1. PtAuAl (space group Cmme), 2/2 superlattice: r2SCAN meta-GGA density of states within about 0.4 eV of the Fermi energy 0.259 states/eV per atom, Voigt–Reuss–Hill shear modulus 29.92 GPa, Hill Young's modulus EH 84.80 GPa, isotropic Poisson ratio (VRH) 0.417, isotropic aggregate VP 3.756 km s⁻¹, S-wave velocity of the polycrystalline material 1.415 km s⁻¹